Calculations on Ba5Pt2Ag (#140) with r²SCAN yield a ⟨V_Bader⟩(Ba) of 33.8 Å^3, a ⟨V_Bader⟩(Pt) of 37.0 Å^3 and a ⟨V_Bader⟩(Ag) of 51.2 Å^3.
With r²SCAN, we obtain for Y5Zn2Sn (#140) a ⟨V_Bader⟩(Y) of 19.9 Å^3, a ⟨V_Bader⟩(Zn) of 32.1 Å^3 and a ⟨V_Bader⟩(Sn) of 45.0 Å^3.
Calculations on HfCr2 (P63/mmc) with r²SCAN yield a ⟨V_Bader⟩(Hf) of 14.5 Å^3 and a ⟨V_Bader⟩(Cr) of 15.2 Å^3.
Calculations on C12H30CdI10N6O6 (#2) with r2SCAN+rVV10 yield a ⟨V_Bader⟩(N) of 17.4 Å^3, a ⟨V_Bader⟩(H) of 5.3 Å^3, a ⟨V_Bader⟩(Cd) of 14.5 Å^3, a ⟨V_Bader⟩(C) of 7.9 Å^3, a ⟨V_Bader⟩(O) of 16.3 Å^3 and a ⟨V_Bader⟩(I) of 46.2 Å^3.